Calculated properties

With r2SCAN+rVV10//rev-vdW-DF2, we obtain for the reaction Ru(CH2CHCH2)2(cod)* → Ru(cyclo[CCH2CH2CHCHCH2CH2CH])(CH2CHCH2)2* + H* on Ru(0001) precovered with 1.9 CH2CHCH2 per nm² (1.59 nm² cell, cod: 1,5-cyclooctadiene) (remark: the same calculation in rev-vdW-DF2 missed its lab check on clean surfaces' barriers; the barrier may be too high, as the path starts above the reactants' lowest state) a barrier height from the adsorbed reactant to the transition state of 1.25 eV and a transition-state destabilisation relative to the clean surface, both energies referenced to the gas (positive = less stable) of 0.86 eV.
With LC-ωPBE-D3(BJ)/SMD//B3LYP-D4 with no outer waters, we obtain for H$_2$PO$_4$⁻ binding to [Sn(H$_2$PO$_4$)(H$_2$O)$_4$]⁺ in water to give [Sn(H$_2$PO$_4$)$_2$(H$_2$O)] with release of 3 H$_2$O (ligand, in any protonation state: phosphate) (remark: the same calculation in ωB97M-V/SMD missed its lab check; the method's mean absolute error on like measurements is 10.4 log units) a binding constant expressed as log10 K at 25 °C of 12.3.
With rev-vdW-DF2, we obtain for SiH4 adsorbed on Si-terminated IrSi(011) (axes b < a < c) precovered with 4.4 PF3 per nm² (cell cross-section 1.57 nm^2) (remark: this method missed its lab check on clean surfaces) an adsorbate binding energy (negative = attractive) of -0.24 eV.
With r2SCAN, we obtain for an N dangling bond bonded to three Ga in the HfO$_2$/GaN(0001) interfacial region (1.2 Å into the GaN from interface 2, the N face, (000-1), of GaN against HfO2, total charge 0, reaction: N-H → bare N + H on a nearby anion) (remark: one path at one site in one model; only H's modes are counted; not checked against measurements) a change in forward barrier height due to zero-point energy, for hydrogen of -0.161 eV, a zero-point energy contribution to the forward reaction barrier for deuterium of -0.114 eV, a ΔZPE‡_rev (H) of -0.143 eV, a ZPVE correction to the reverse reaction barrier with D of -0.101 eV, a zero-point energy correction to the reaction energy, with hydrogen of -0.018 eV and a ΔZPE of reaction for D of -0.013 eV.
With r2SCAN-D4/SMD//B3LYP-D4 with no outer waters, we obtain for the aqueous equilibrium [Hf(C2H3O2)(OH)5]²⁻ + C2H4O2 ⇌ [Hf(C2H3O2)2(OH)4]²⁻ + H2O (ligand, in any protonation state: acetate) (remark: not checked against measurements, and ωB97M-V/SMD's mean absolute error on binding constants is 9.3 log units) a log10(K$_{eq}$) at T = 25 °C of 5.2.
Calculations on an In atom (bonded to 3 C, and to O of the surface) of intact adsorbed InMe3 on hydroxylated (111) surface of MgO with a bridging OH coverage of 13.1 nm⁻² (1.09 nm⁻² coverage) with r2SCAN on r2SCAN+rVV10 geometries yield a Bader effective charge of indium in the ground state of 1.31 e, a net Bader charge of the core-ionized indium atom, core-hole charge included of 1.67 e and a Bader electrons gained by the adsorbate upon core-hole creation (overestimates the charge transfer) of 0.14.
Calculations on Ge(111):H with one H on every top-layer Ge atom, after uptake of 0.8 HCl per nm² (1.25 nm^2 surface supercell) with r2SCAN+rVV10 (remark: a rebuilt layer, which a real surface needn't reach; this method missed its lab check on level shifts) yield a valence-band maximum (VBM) of the upper half-slab on the absolute vacuum scale of -5.08 eV and a conduction band edge of the slab's upper half on the absolute (vacuum) scale of -4.26 eV.
Calculations on (Ca, Si)-codoped w-AlN with Ca on 16.7% and Si on 16.7% of cation sites ((0001) film, -2% biaxial strain, Al$_{32}$Ca$_8$Si$_8$N$_{48}$ SQS cell, homogeneous polarization switching via the h-BN-like structure) with HSE06 on r2SCAN+rVV10 geometries yield a theoretical band gap (at the transition state) of 2.41 eV.